Computed values

| crystal | system | theory | remark | stable charge state with the Fermi level at the VBM of monoclinic HfO2 [e] | thermodynamically stable charge q with EF at EC of monoclinic HfO2 [e] |
|---|---|---|---|---|---|
| O vacancy with added F near the interface of monoclinic HfO2(001) on amorphous SiO2 | 0.8 Å into the monoclinic HfO2 from interface 2 | r2SCAN | one site in one model; shallow levels aren't counted; includes a wider rearrangement of the stack | 1 | -1 |